First-principles data

formula & system & functional & remark & quadrupole coupling C_Q of ²H [MHz] & field-gradient asymmetry η \\
\hline
amorphous Ga-Zn-O with Ga:Zn = 1:5 & H atom (neighbours Ga at 1.62 Å (which has 3 O), Zn at 1.89 Å (3 O); nearest O at 2.74 and 2.78 Å) at an O vacancy holding one H (charge +1; as H on metal; the missing O was bonded to 2 Ga and 1 Zn; nearest metals Ga at 1.7 Å, Zn at 2.0 Å, Ga at 2.9 Å, Zn at 3.1 Å and Ga at 3.4 Å) & LAK on r²SCAN geometries & such values missed their lab check, which had only other elements; a learned potential made the glass & 0.064 & 0.31 \\
amorphous In-Ga-Zn oxide (In:Ga:Zn = 1:4:1) & H atom (of a hydroxyl; nearest O at 0.967 and 2.57 Å; its O has Ga at 1.93 Å (which has 5 O), In at 2.30 Å (6 O)) at interstitial H (charge +1; as a hydroxyl; nearest metals Ga at 2.4 Å, In at 2.8 Å, Ga at 2.8 Å, Ga at 3.0 Å and In at 3.1 Å) & LAK on r²SCAN geometries & such values missed their lab check, which had only other elements; a learned potential made the glass & 0.300 & 0.07 \\
amorphous In-Zn-O with In:Zn = 5:1 & H atom (of a hydroxyl; nearest O at 0.996 and 1.64 Å; its O has In at 2.28 Å (which has 6 O), In at 2.29 Å (6 O), In at 2.45 Å (6 O)) at interstitial H (charge -1; as a hydroxyl; nearest metals In at 2.6 Å, In at 2.8 Å, In at 2.8 Å, In at 2.8 Å and In at 2.8 Å) & LAK on r²SCAN geometries & such values missed their lab check, which had only other elements; a learned potential made the glass; it may ionize in a larger cell; metals trap two of the electrons, and in HSE06 such forms are almost never as stable as charge +1; includes a lasting rearrangement of the glass & 0.199 & 0.02 \\
a-InGaZnO₄ at a low density of 5.24 g/cm³ & H atom (of a hydroxyl; nearest O at 0.963 and 3.34 Å; its O has Zn at 2.00 Å (which has 3 O), In at 2.14 Å (5 O)) at interstitial H (charge -1; as a hydroxyl; nearest metals Zn at 2.6 Å, In at 2.7 Å, Ga at 3.4 Å, Ga at 3.5 Å and Zn at 3.6 Å) & HSE06 on r²SCAN geometries & such values missed their lab check, which had only other elements; a learned potential made the glass; metals trap two of the electrons, and in HSE06 such forms are almost never as stable as charge +1; includes a lasting rearrangement of the glass & 0.314 & 0.04 \\
amorphous multicomponent oxide with In, Ga and Zn cations in a mole ratio of 1:3:6 & H atom (of a hydroxyl; nearest O at 0.980 and 1.78 Å; its O has Zn at 2.01 Å (which has 4 O), In at 2.24 Å (4 O)) at interstitial H (charge -1; as a hydroxyl; nearest metals Zn at 2.5 Å, Zn at 2.6 Å, In at 2.7 Å, In at 2.8 Å and In at 3.1 Å) & HSE06 on r²SCAN geometries & such values missed their lab check, which had only other elements; a learned potential made the glass; metals trap two of the electrons, and in HSE06 such forms are almost never as stable as charge +1 & 0.243 & 0.04 \\
amorphous In-Ga oxide (In:Ga = 2:1) & H atom (of a hydroxyl; nearest O at 0.986 and 1.98 Å; its O has In at 2.15 Å (which has 5 O), In at 2.20 Å (6 O), In at 2.25 Å (6 O)) at interstitial H (charge +1; as a hydroxyl; nearest metals In at 2.5 Å, In at 2.7 Å, Ga at 2.7 Å, In at 2.7 Å and In at 2.9 Å) & r2SCAN & such values missed their lab check, which had only other elements; a learned potential made the glass & 0.230 & 0.06 \\
amorphous In-Zn-O with In:Zn = 1:3 & H atom (neighbours Zn at 1.65 Å (which has 4 O), Zn at 1.68 Å (3 O); nearest O at 2.53 and 2.75 Å) at an O vacancy with one H 3.7 Å away (charge -1; as H on metal; the missing O was bonded to 4 Zn; the metals nearest to the vacant site are Zn at 1.3 Å, Zn at 1.7 Å, Zn at 1.7 Å, Zn at 2.8 Å and In at 3.3 Å) & HSE06 on r²SCAN geometries & such values missed their lab check, which had only other elements; a learned potential made the glass; it may ionize in a larger cell; metals trap two of the electrons, and in HSE06 such forms are almost never as stable as charge +1; includes a lasting rearrangement of the glass & 0.066 & 0.43 \\
amorphous In-Zn-O with In:Zn = 1:1 & H atom (neighbours Zn at 1.73 Å (which has 3 O), In at 1.92 Å (5 O); nearest O at 2.78 and 2.79 Å) at interstitial H (charge -1; as H on metal; nearest metals Zn at 1.7 Å, In at 1.9 Å, Zn at 2.9 Å, Zn at 3.3 Å and Zn at 3.4 Å) & HSE06 on r²SCAN geometries & such values missed their lab check, which had only other elements; a learned potential made the glass; usually not the lowest form at this charge; includes a lasting rearrangement of the glass & 0.058 & 0.25 \\
amorphous In-Ga-Zn oxide (In:Ga:Zn = 3:1:1) & H atom (neighbours Zn at 1.60 Å (which has 3 O), In at 2.25 Å (4 O); nearest O at 2.68 and 2.77 Å) at an O vacancy holding one H (charge -1; as H on metal; the missing O was bonded to 2 In and 2 Zn; nearest metals Zn at 1.7 Å, In at 2.2 Å, Zn at 2.3 Å, In at 2.6 Å and Zn at 3.7 Å) & LAK on r²SCAN geometries & such values missed their lab check, which had only other elements; a learned potential made the glass; it may ionize in a larger cell; metals trap two of the electrons, and in HSE06 such forms are almost never as stable as charge +1 & 0.074 & 0.05 \\
amorphous In-Zn-O with In:Zn = 1:5 & H atom (neighbours Zn at 1.59 Å (which has 3 O), Zn at 1.89 Å (4 O); nearest O at 2.44 and 2.64 Å) at an O vacancy with one H 3.5 Å away (charge -1; as H on metal; the missing O was bonded to 1 In and 3 Zn; the metals nearest to the vacant site are In at 1.6 Å, Zn at 1.9 Å, Zn at 2.6 Å, Zn at 2.6 Å and Zn at 3.0 Å) & LAK on r²SCAN geometries & such values missed their lab check, which had only other elements; a learned potential made the glass; metals trap two of the electrons, and in HSE06 such forms are almost never as stable as charge +1; includes a lasting rearrangement of the glass & 0.084 & 0.01 \\
amorphous In-Ga-O with In:Ga = 1:5 & H atom (of a hydroxyl; nearest O at 0.980 and 1.88 Å; its O has Ga at 1.82 Å (which has 4 O), Ga at 2.05 Å (6 O)) at interstitial H (charge -1; as a hydroxyl; nearest metals Ga at 2.3 Å, Ga at 2.6 Å, In at 2.7 Å, Ga at 2.8 Å and Ga at 3.1 Å) & LAK on r²SCAN geometries & such values missed their lab check, which had only other elements; a learned potential made the glass; metals trap two of the electrons, and in HSE06 such forms are almost never as stable as charge +1 & 0.247 & 0.04 \\
amorphous Ga-Zn-O with Ga:Zn = 5:1 & H atom (neighbours Ga at 1.54 Å (which has 4 O); nearest O at 2.40 and 2.72 Å) at an O vacancy holding one H (charge -1; as H on metal; the missing O was bonded to 3 Ga; nearest metals Ga at 1.6 Å, Ga at 1.7 Å, Ga at 2.1 Å, Ga at 3.2 Å and Ga at 3.6 Å) & LAK on r²SCAN geometries & such values missed their lab check, which had only other elements; a learned potential made the glass; metals trap two of the electrons & 0.082 & 0.08 \\
a-Ga₂O₃ & H atom (of a hydroxyl; nearest O at 0.976 and 1.99 Å; its O has Ga at 1.92 Å (which has 5 O), Ga at 1.96 Å (3 O)) at interstitial H (charge -1; as a hydroxyl; nearest metals Ga at 2.4 Å, Ga at 2.5 Å, Ga at 2.7 Å, Ga at 2.9 Å and Ga at 3.2 Å) & r2SCAN & such values missed their lab check, which had only other elements; a learned potential made the glass; metals trap two of the electrons; includes a lasting rearrangement of the glass & 0.264 & 0.05 \\
amorphous multicomponent oxide with In, Ga and Zn cations in a mole ratio of 2:3:1 & H atom (of a hydroxyl; nearest O at 0.970 and 1.99 Å; its O has Zn at 1.96 Å (which has 4 O), Zn at 2.13 Å (5 O)) at interstitial H (charge -1; as a hydroxyl; nearest metals Zn at 2.3 Å, Zn at 2.4 Å, Ga at 2.5 Å, Ga at 2.6 Å and Zn at 2.7 Å) & LAK on r²SCAN geometries & such values missed their lab check, which had only other elements; a learned potential made the glass; metals trap two of the electrons, and in HSE06 such forms are almost never as stable as charge +1 & 0.282 & 0.06 \\
amorphous multicomponent oxide with In, Ga and Zn cations in a mole ratio of 3:2:1 & H atom (neighbours In at 1.89 Å (which has 4 O), In at 2.15 Å (5 O), In at 2.32 Å (5 O), In at 2.44 Å (5 O); nearest O at 2.56 and 2.60 Å) at an O vacancy holding one H (charge +1; as H on metal; the missing O was bonded to 4 In; nearest metals In at 2.0 Å, In at 2.2 Å, In at 2.2 Å, In at 2.3 Å and Ga at 3.3 Å) & LAK on r²SCAN geometries & such values missed their lab check, which had only other elements; a learned potential made the glass & 0.038 & 0.24 \\
amorphous multicomponent oxide with In, Ga and Zn cations in a mole ratio of 2:1:2 & H atom (of a hydroxyl; nearest O at 0.966 and 2.72 Å; its O has Zn at 2.07 Å (which has 3 O), In at 2.24 Å (6 O), Zn at 2.25 Å (5 O)) at interstitial H (charge -1; as a hydroxyl; nearest metals Zn at 2.6 Å, Zn at 2.7 Å, In at 2.7 Å, Ga at 3.0 Å and Zn at 3.2 Å) & HSE06 on r²SCAN geometries & such values missed their lab check, which had only other elements; a learned potential made the glass; it may ionize in a larger cell; metals trap two of the electrons, and in HSE06 such forms are almost never as stable as charge +1; includes a lasting rearrangement of the glass & 0.307 & 0.04 \\
amorphous Ga-Zn oxide (Ga:Zn = 2:1) & H atom (neighbours Ga at 1.59 Å (which has 4 O); nearest O at 2.40 and 2.53 Å) at interstitial H (charge -1; as H on metal; nearest metals Ga at 1.6 Å, Ga at 2.5 Å, Zn at 2.6 Å, Ga at 2.9 Å and Ga at 3.1 Å) & r2SCAN & such values missed their lab check, which had only other elements; a learned potential made the glass; usually not the lowest form at this charge & 0.064 & 0.08 \\
amorphous multicomponent oxide with In, Ga and Zn cations in a mole ratio of 1:3:2 & H atom (neighbours Ga at 1.56 Å (which has 3 O), Zn at 1.78 Å (4 O); nearest O at 2.37 and 2.53 Å) at interstitial H (charge -1; as H on metal; nearest metals Ga at 1.6 Å, Zn at 1.8 Å, Ga at 3.1 Å, In at 3.2 Å and Ga at 3.3 Å) & HSE06 on r²SCAN geometries & such values missed their lab check, which had only other elements; a learned potential made the glass; usually not the lowest form at this charge & 0.104 & 0.13 \\
amorphous In-Ga-O with In:Ga = 1:2 & H atom (of a hydroxyl; nearest O at 0.971 and 2.37 Å; its O has Ga at 1.96 Å (which has 5 O), In at 2.23 Å (6 O)) at interstitial H (charge +1; as a hydroxyl; nearest metals Ga at 2.5 Å, Ga at 2.7 Å, Ga at 2.7 Å, In at 2.7 Å and Ga at 3.3 Å) & LAK on r²SCAN geometries & such values missed their lab check, which had only other elements; a learned potential made the glass & 0.281 & 0.06 \\
amorphous multicomponent oxide with In, Ga and Zn cations in a mole ratio of 5:1:3 & H atom (of a hydroxyl; nearest O at 0.985 and 2.30 Å; its O has In at 2.19 Å (which has 6 O), In at 2.32 Å (5 O), In at 2.41 Å (6 O); H at 1.59 Å) at two interstitial H from a split H2 (charge 0; as one H on metal and a hydroxyl; the metals nearest to either H are Zn at 1.7 Å, Zn at 2.0 Å, In at 2.5 Å, In at 2.6 Å and In at 2.6 Å) & r2SCAN & such values missed their lab check, which had only other elements; a learned potential made the glass & 0.239 & 0.04 \\
amorphous multicomponent oxide with In, Ga and Zn cations in a mole ratio of 2:1:3 & H atom (neighbours In at 1.95 Å (which has 5 O), In at 1.98 Å (5 O); nearest O at 2.59 and 2.63 Å) at an O vacancy holding one H (charge +1; as H on metal; the missing O was bonded to 3 In and 1 Zn; nearest metals In at 2.0 Å, In at 2.1 Å, Zn at 2.5 Å, In at 2.6 Å and Zn at 3.2 Å) & r2SCAN & such values missed their lab check, which had only other elements; a learned potential made the glass & 0.055 & 0.07 \\
amorphous multicomponent oxide with In, Ga and Zn cations in a mole ratio of 1:1:2 & H atom (of a hydroxyl; nearest O at 0.995 and 1.73 Å; its O has Zn at 2.09 Å (which has 4 O), In at 2.16 Å (6 O), In at 2.32 Å (5 O)) at interstitial H (charge +1; as a hydroxyl; nearest metals Zn at 2.5 Å, Zn at 2.5 Å, In at 2.7 Å, In at 2.7 Å and In at 2.7 Å) & r2SCAN & such values missed their lab check, which had only other elements; a learned potential made the glass; includes a lasting rearrangement of the glass & 0.204 & 0.07 \\
amorphous Ga-Zn-O with Ga:Zn = 1:1 & H atom (of a hydroxyl; nearest O at 0.974 and 1.81 Å; its O has Zn at 1.96 Å (which has 4 O), Zn at 2.01 Å (4 O), Zn at 2.09 Å (4 O)) at an O vacancy holding two H (charge +2; as one H on metal and a hydroxyl; the missing O was bonded to 2 Ga and 1 Zn; nearest metals Ga at 1.8 Å, Zn at 2.2 Å, Ga at 2.9 Å, Zn at 3.1 Å and Ga at 3.2 Å) & HSE06 on r²SCAN geometries & such values missed their lab check, which had only other elements; a learned potential made the glass & 0.264 & 0.05 \\